crystal & symmetry & theory & absorption of a small sphere in water (400 to 700 nm) [μm²/μm³] & absorption of a small sphere in water (700 to 1350 nm) [μm²/μm³] \\
\hline
Zr$_{3}$Rh$_{2}$IrGa$_{3}$ & P$\bar{6}$2m, No. 189 & r2SCAN meta-GGA & 10 & 6.0 \\